Ti-for-Ru substitution at the Σ5 (210)[001] symmetric tilt grain boundary in RuAl of CsCl type, solute at its minimum-energy site, area per solute 1.19 nm² by r2SCAN -> distance between the titanium solute and its closest ruthenium neighbor 2.47 Å, distance between the titanium solute and its closest aluminum neighbor 2.61 Å, q_Bader of the Ti solute 1.41 e, titanium solute atomic volume from Voronoi analysis 15.0 Å^3